{"formula": "LiSr3RuO6", "sg": "R-3c", "xc": "r2SCAN", "C11 [GPa]": 201, "C12 [GPa]": 80.0, "C13 [GPa]": 52.5, "C33 [GPa]": 183, "C44 [GPa]": 46.9, "C14 [GPa]": -4.0}
{"formula": "ordered NiGa₀.₇₅Al₀.₂₅", "sg": "No. 146", "xc": "r2SCAN", "volume [Å³/atom]": 12}
{"formula": "AlFe₅Si₄", "sg": "No. 123", "xc": "r2SCAN", "real part of the dielectric function at 633 nm": 12, "optical dielectric constant (imaginary part, 633 nm)": 16}
{"formula": "Y₈GeAs₃Te₄", "sg": "No. 166", "xc": "r2SCAN+rVV10", "mean imaginary dielectric constant ε₂ due to interband transitions at wavelengths of 800 to 2500 nm": 2.0}